Q: What does LAK on r2SCAN geometries give for an O atom (bonded to 3 In and 1 Zn; 3.00 Å from the defect) at an O vacancy (charge 0; the missing O was bonded to 3 In and 2 Zn; nearest metals In at 1.5 Å, In at 2.3 Å, In at 2.4 Å, Zn at 2.4 Å and Zn at 2.5 Å) in a-InGaZnO (In:Ga:Zn = 4:1:1) (remark: such values missed their lab check; a learned potential made the glass)?
A: The ¹⁷O quadrupole coupling C_Q (eQV_zz/h) is -1.51 MHz.

Q: What does HSE06 on r2SCAN geometries give for an O atom (bonded to 3 Ga; 3.27 Å from the defect) at interstitial H (charge +1; as a hydroxyl; nearest metals Ga at 2.3 Å, Zn at 2.4 Å, Zn at 2.5 Å, Zn at 2.5 Å and Ga at 2.9 Å) in InGaZnO4 (amorphous, low density, 5.53 g/cm³) (remark: such values missed their lab check; a learned potential made the glass; the sign means little, as η is near 1)?
A: The ¹⁷O quadrupole coupling C_Q (eQV_zz/h) is 4.98 MHz.